With HSE06 on r2SCAN geometries, we obtain for an H atom (neighbours In at 1.76 Å (which has 4 O); nearest O at 2.71 and 2.75 Å) at interstitial H (charge -1; as H on metal; nearest metals In at 1.8 Å, Ga at 2.7 Å, Zn at 2.8 Å, Ga at 3.1 Å and In at 3.3 Å) in low-density amorphous structure of InGaZnO4 at 4.75 grams per cubic centimetre (remark: such values missed their lab check, which had only other elements; a learned potential made the glass; usually not the lowest form at this charge) an electric quadrupole coupling constant C_Q of the ²H nucleus of 0.053 MHz and a η (EFG) of 0.08.
Calculations on an H atom (of a hydroxyl; nearest O at 0.983 and 1.83 Å; its O has In at 2.08 Å (which has 5 O), In at 2.21 Å (6 O)) at interstitial H (charge -1; as a hydroxyl; nearest metals In at 2.5 Å, In at 2.8 Å, In at 2.8 Å, Ga at 2.8 Å and Zn at 2.9 Å) in amorphous In-Ga-Zn oxide (In:Ga:Zn = 10:1:1) with DFT (r2SCAN) (remark: such values missed their lab check, which had only other elements; a learned potential made the glass; it may ionize in a larger cell; metals trap two of the electrons, and in HSE06 such forms are almost never as stable as charge +1; includes a lasting rearrangement of the glass) yield an electric quadrupole coupling constant C_Q of the ²H nucleus of 0.238 MHz and a η (EFG) of 0.07.
With LAK on r2SCAN geometries, we obtain for an H atom (of a hydroxyl; nearest O at 0.986 and 1.70 Å; its O has Zn at 1.99 Å (which has 4 O), In at 2.15 Å (6 O)) at interstitial H (charge +1; as a hydroxyl; nearest metals Zn at 2.3 Å, Zn at 2.5 Å, In at 2.7 Å, Ga at 2.9 Å and Ga at 3.0 Å) in amorphous multicomponent oxide with In, Ga and Zn cations in a mole ratio of 2:2:1 (remark: such values missed their lab check, which had only other elements; a learned potential made the glass; includes a lasting rearrangement of the glass) an electric quadrupole coupling constant C_Q of the ²H nucleus of 0.225 MHz and a η (EFG) of 0.01.
With LAK on r2SCAN geometries, we obtain for an H atom (neighbours Zn at 1.78 Å (which has 3 O), In at 1.88 Å (4 O); nearest O at 2.63 and 2.73 Å) at an O vacancy holding two H (charge 0; as two H on metals; the missing O was bonded to 2 In and 2 Zn; nearest metals In at 2.1 Å, Zn at 2.2 Å, Zn at 2.3 Å, In at 2.3 Å and Zn at 3.3 Å) in In-Zn-O in the amorphous phase (In:Zn at. ratio 2:1) (remark: such values missed their lab check, which had only other elements; a learned potential made the glass) an electric quadrupole coupling constant C_Q of the ²H nucleus of 0.060 MHz and a η (EFG) of 0.26.
Calculations on an H atom (of a hydroxyl; nearest O at 0.969 and 2.40 Å; its O has Zn at 2.08 Å (which has 5 O), Zn at 2.10 Å (4 O), In at 2.35 Å (3 O)) at interstitial H (charge -1; as a hydroxyl; nearest metals Zn at 2.3 Å, Zn at 2.5 Å, Zn at 2.6 Å, In at 2.9 Å and Zn at 2.9 Å) in amorphous multicomponent oxide with In, Ga and Zn cations in a mole ratio of 1:1:2 with DFT (r2SCAN) (remark: such values missed their lab check, which had only other elements; a learned potential made the glass; it may ionize in a larger cell; metals trap two of the electrons, and in HSE06 such forms are almost never as stable as charge +1; includes a lasting rearrangement of the glass) yield an electric quadrupole coupling constant C_Q of the ²H nucleus of 0.294 MHz and a η (EFG) of 0.03.
With DFT (r2SCAN), we obtain for an H atom (neighbours In at 1.82 Å (which has 4 O), In at 2.17 Å (6 O); nearest O at 2.62 and 2.66 Å) at interstitial H (charge -1; as H on metal; nearest metals In at 1.8 Å, In at 2.2 Å, Ga at 2.6 Å, In at 2.8 Å and In at 3.4 Å) in amorphous multicomponent oxide with In, Ga and Zn cations in a mole ratio of 3:1:1 (remark: such values missed their lab check, which had only other elements; a learned potential made the glass; usually not the lowest form at this charge; includes a lasting rearrangement of the glass) an electric quadrupole coupling constant C_Q of the ²H nucleus of 0.059 MHz and a η (EFG) of 0.04.
Calculations on an H atom (of a hydroxyl; nearest O at 0.989 and 1.77 Å; its O has Zn at 2.01 Å (which has 4 O), Zn at 2.23 Å (4 O), Zn at 2.32 Å (4 O), In at 2.47 Å (6 O)) at an O vacancy holding two H (charge +2; as one H on metal and a hydroxyl; the missing O was bonded to 2 In and 2 Zn; nearest metals Zn at 1.8 Å, Zn at 2.3 Å, In at 2.5 Å, In at 2.6 Å and Zn at 2.8 Å) in amorphous In-Zn oxide (In:Zn = 1:3) with DFT (r2SCAN) (remark: such values missed their lab check, which had only other elements; a learned potential made the glass) yield an electric quadrupole coupling constant C_Q of the ²H nucleus of 0.219 MHz and a η (EFG) of 0.10.
Calculations on an H atom (of a hydroxyl; nearest O at 0.990 and 1.82 Å; its O has In at 2.20 Å (which has 5 O), In at 2.24 Å (6 O), In at 2.35 Å (6 O)) at interstitial H (charge -1; as a hydroxyl; nearest metals In at 2.6 Å, In at 2.7 Å, In at 2.8 Å, In at 2.9 Å and In at 3.0 Å) in non-crystalline In2O3 with DFT (r2SCAN) (remark: such values missed their lab check, which had only other elements; a learned potential made the glass; metals trap two of the electrons, and in HSE06 such forms are almost never as stable as charge +1; includes a lasting rearrangement of the glass) yield an electric quadrupole coupling constant C_Q of the ²H nucleus of 0.220 MHz and a η (EFG) of 0.05.